formula  symmetry  system  method  remark  substitution energy E_sub [eV]
Co₃Ru  P6₃/mmc  substitutional iron on the ruthenium site, 1 out of 6  SevenNet-l3i5 (machine-learned potential)  -  -0.03
titania  P3₁21  substitutional nitrogen on the oxygen site, 1 out of 18  r2SCAN  doubtful: it includes the strain energy of another functional's geometry  5.40
YRu₂Si₂  I4/mmm  substitutional hafnium on the yttrium site, 1 out of 5  PET-OMat-S (machine-learned potential)  -  1.05
Cd₂HgF₆  P3̄m1  substitutional indium on the cadmium site, 1 out of 8  PBEsol  -  -1.00
ordered Cd₀.₅Zn₀.₅Se  R3m  substitutional indium on the zinc site, 1 out of 7  RPBE  doubtful: it includes the strain energy of another functional's geometry  0.79
ordered MgS₀.₇₅Te₀.₂₅  P3m1  substitutional antimony on the tellurium site, 1 out of 4  PBEsol  -  1.80
Bi₂FeAlO₆  R3  substitutional germanium on the aluminum site, 1 out of 4  WC  doubtful: it includes the strain energy of another functional's geometry  3.60
Sn2CdSeTe2  P3m1  Cl substituting for Se, 1 in 4  PET-MAD-S 1.6 (machine-learned potential)  -  -0.51